Computed values

Compound  Case  Functional  Remark  Core-level Mo 3d5/2 binding energy (from the Fermi level, calibrated to one measured line) [eV]  Core-level Mo 3d5/2 binding-energy shift (relative to the substrate's own line) [eV]  Initial-state part of the Mo 3d5/2 shift (relative to the substrate's own line) [eV]  Final-state (screening) part of the Mo 3d5/2 shift (relative to the substrate's own line) [eV]
Mo(110)-(2×1)-O (θ = 1/2, 3-fold hollow sites)  surface Mo atom (bonded to O and 10 Mo, and to S of the adsorbate; 1.1 Å below the adsorbate-free surface's top heavy atom) beside intact adsorbed EtSH, adsorbed at a surface density of 0.89 × 10¹⁴ per cm²  r2SCAN ΔSCF on r2SCAN+rVV10 geometries  its lab check passed, but had no case like this; at best metastable, as a reacted form is lower  228.14  0.24  0.37  -0.13